Compound; Symmetry; Case; Method; Ionization potential [eV]; experiment
AlCl3; C2/m; sheet, 2 layers; DFT (LDA); 8.0; -
HfO2; Pca21; (010) surface, 10.1 Å film; DFT (LDA); 7.4; -
(001) α-cristobalite SiO2 surface; P4_12_12, tetragonal; film 10.7 angstroms in thickness; DFT-PBE; 8.1; SiO2 (amorphous): ionisation energy 9.4 eV
ScZnInO4; R3m; (11-20) surface, 8.6 Å film; DFT-PBEsol; 5.4; -
(11-20) trigonal YAlN2 surface; P3m1, trigonal; film 5.2 angstroms in thickness; DFT-PBEsol; 3.7; -
4H-SnS2; -; isolated sheet, 1-layer; DFT (LDA); 6.9; SnS2 (P-3m1): ionisation energy 6.54 eV
γ-InSe; -; isolated sheet, 3-layer slab; DFT-r2SCAN; 5.7; -
(100) matlockite-type BaHCl surface; -; film 10.9 angstroms in thickness; DFT-PBE; 4.6; -
(110) chalcopyrite AgAlTe2 surface; -; film 11.0 angstroms in thickness; HSE06@PBE; 5.9; -
BN; P-6m2; sheet, 3 layers; DFT (LDA); 6.0; -
Sb2Se2Te; -; isolated sheet; DFT-HSE06; 6.0; -
monoclinic In3GaSe4; P2_1/m, monoclinic; isolated sheet, 2-layer slab; HSE06@PBE; 6.0; -